When NaGeWO5 (C2/c) is calculated with r2SCAN+U, the electron effective mass mn* (density of states) is 3.1 m0, the 300 K effective density of conduction-band states NC is 1.4e+20 per cm³, the energy offset of the next same-spin conduction band is 0.00 eV, the effective hole mass is 3.2 m0, the density of states effective mass of holes is 6.5 m0 and the Nv at room temperature is 4.2e+20 per cm³.
When CaMg4Rh2 (P42/mnm) is calculated with r²SCAN, the average Bader volume per Ca atom is 15.1 Å^3, the average Bader volume per Mg atom is 7.9 Å^3 and the average Bader volume per Rh atom is 47.0 Å^3.
When Zr3Cu2Al7 (R-3m) is calculated with r²SCAN, the ε2^inter(3 eV) is 18 and the ε2^inter(5 eV) is 12.
When Ta3FeRu2 (Cmmm) is calculated with r²SCAN, the DOS at the Fermi level (SOC included) is 0.42 per eV per atom and the atomization energy per atom with SOC is 6.87 eV atom⁻¹.
When the 119Sn Mössbauer effect in Rh4Pd2Sn2B (I4/mmm) is calculated with r²SCAN, the isomer shift (IS) at the Sn site relative to CaSnO3 or SnO2 is 1.51 mm/s, the Mössbauer quadrupole splitting of tin is 0.27 mm/s, the EFG Vzz (Sn) is -3.25 ×10²¹ V/m² and the asymmetry parameter of the electric field gradient at Sn is 0.00.
We ran r²SCAN on MnV2Se4 (C2/m) and found that its average spin moment per Mn atom including induced moments is 4.8 μB and its average spin moment per V atom including induced moments is 2.1 μB.
We ran r²SCAN on PaAmO4 (P4/mmm) and found that its electron effective mass mn* (density of states) is 1.5 m0, its 300 K effective density of conduction-band states NC is 4.5e+19 per cm³, its energy offset of the next same-spin conduction band is 0.19 eV, its effective hole mass is 3.9 m0, its density of states effective mass of holes is 3.8 m0 and its Nv at room temperature is 1.8e+20 per cm³.
When BaPd2Si4 (I4/mmm) is calculated with r²SCAN, the nearest-neighbour Pd–Si distance is 2.37 Å and the nearest-neighbour Ba–Si distance is 3.47 Å.